Calculated properties

Crystal  System  Theory  Remark  Result
a-SiO2 (4.1 OH/nm²)  reaction O-H* + MoCp2H2 → O-MoH(C5H5)2* + H2 (MoCp2H2 = bis(cyclopentadienyl)dihydridomolybdenum) at a full inhibitor layer of bis(dimethylamino)dimethylsilane (bound by SiMe2(NMe2)2 + H* → SiC4H12N* + C2H7N; 2.1 per nm²), less one molecule per cell,, 1.45 nm² supercell, gas pressure 10 Pa  transition-state theory on r2SCAN+rVV10  not checked against measurements; a spectator ligand has slipped on or left its metal; includes a rearrangement of the surface; one patch of a glass that a learned potential made; the reference layer relaxed to a lower form; the slab has a lower form; with estimated vibrations  log10 of the site-normalised net rate (s⁻¹) at 150 °C, parallel reactions not considered -23.5; log10 of the site-normalised net rate (s⁻¹) at 250 °C, parallel reactions not considered -19.1; log10 of the site-normalised net rate (s⁻¹) at 350 °C, parallel reactions not considered -16.1
a-Si3N4 with 4.3 NH2/nm² and 4.3 NH/nm²  reaction N-H* + HfCp2Cl2 → N-Hf(C5H5)Cl2* + CpH (HfCp2Cl2 = dichlorobis(cyclopentadienyl)hafnium), 1.16 nm² supercell, gas pressure 10 Pa  transition-state theory on r2SCAN+rVV10  this method missed its lab check on sticking probabilities; a higher saddle may lie on the way; its edge-sharing tetrahedra may be unusually reactive; one patch of a glass that a learned potential made; the adsorbed and transition states count from slightly different forms of the surface; the slab has a lower form; with estimated vibrations  log10 of the site-normalised net rate (s⁻¹) at 150 °C, parallel reactions not considered -12.4; log10 of the site-normalised net rate (s⁻¹) at 250 °C, parallel reactions not considered -10.5; log10 of the site-normalised net rate (s⁻¹) at 350 °C, parallel reactions not considered -9.2; log10 of the site-normalised net rate (s⁻¹) at 450 °C, parallel reactions not considered -8.2